Crystal & System & Functional & Remark & Shortest P-Ti distance [Å] & Shortest P-Si distance [Å] & Bader charge of the P solute [e] & Expansion normal to the boundary, relative to the clean one [Å] \\
\hline
substitutional P on Si sites at the (101) twin boundary in C54 TiSi$_2$ & 2.49 solute atoms per nm², with a the shortest axis and c the longest & r2SCAN & the solute's site lies off the boundary plane & 2.52 & 2.53 & -1.21 & 0.01 \\